## polar orthorhombic (Pca21) Hf0.5Zr0.5O2 with Er on 6.25% of the cation sites and compensating vacancies on 1.56% of the O sites, stress-free, one quasi-random Hf15Zr15Er2O63 cell
r2SCAN+rVV10 results
remark: not checked against measurements
mean optical dielectric constant: 4.83

## amorphous In-Ga-Zn oxide (In:Ga:Zn = 3:1:2), Zn atom (neighbours O at 1.94, 1.96 and 2.00 Å; H at 1.68 Å; nearest metal Zn at 3.06 Å; 1.68 Å from the defect) at an O vacancy holding one H (charge +1; as H on metal; the missing O was bonded to 3 In and 1 Zn; nearest metals Zn at 1.7 Å, In at 2.2 Å, In at 2.5 Å, In at 2.6 Å and In at 3.4 Å)
r2SCAN results
remark: such values missed their lab check; a learned potential made the glass; includes a lasting rearrangement of the glass
⁶⁷Zn quadrupolar coupling constant C_Q: 15.5 MHz
electric field gradient asymmetry parameter: 0.79

## gaseous TaBr⁺, cation of: tantalum monobromide
ωB97M-V//ωB97X-D3(BJ) results
multiplicity of the electronic ground state: 4

## (101)[010] symmetric tilt grain boundary in θ-CuAl<sub>2</sub> doped with interstitial hydrogen, with 4.34 solute atoms per square nanometre
r2SCAN results
remark: a lower structure of the clean boundary exists
shortest H–Al interatomic distance: 1.65 Å
increase in normal expansion over the pure, solute-free grain boundary: 0.16 Å